DFT results

According to r2SCAN, Li4Ba2Cd4SiGe3 (space group Cm) (remark: doubtful: it includes the strain energy of another functional's geometry) has an energy of mixing from Li2BaCd2Ge2 and Li2BaCd2Si2 in the R-3m structure of 0.406 meV/atom. According to HSE06, a Zn(Mg) center in calcium titanate-type MgAl2O4 (1/6 substitution) has a substitution energy of 2.90 eV. According to r2SCAN, a Cd(Ag) center in Sr6AgCu (space group P-31c) (1/4 substitution) has a lattice constant a of 7.668 Å, a lattice constant c of 14.60 Å, a mean distance from the doped site to its 6 nearest neighbours of 3.281 Å and a change in volume per atom of 0.935 %. At the vdW-DF3-opt2 level, a (001)-oriented Cs2CaF4 surface (space group I4/mmm) (thickness t = 14.7 Å) shows an ionization potential of 6.23 eV. According to r2SCAN, RhNiSiGe3 (space group Cm) has a density of 7.239 g/cm³, a mean distance to the nearest neighbour of 2.424 Å, a mean distance from Si to its 4 nearest neighbours of 2.458 Å and a mean distance from Ge to its 4 nearest neighbours of 2.484 Å. According to LAK, a (100)-oriented GaB4As5 surface (space group Imm2) (thickness t = 3.5 Å) has a calculated smallest direct gap of 1.739 eV. At the SOGGA level, a vanadium-on-Ta substitution (site 2 of 2) in Ta2W3TiC6 (space group P4mm) (1/8 substitution) (remark: doubtful: it includes the strain energy of another functional's geometry) shows a substitution energy of 0.14 eV. According to HSEsol, the (010) surface of Ta3Nb2Fe (space group Cmmm) (13.5 Å film) (remark: doubtful) has a work function of 4.79 eV.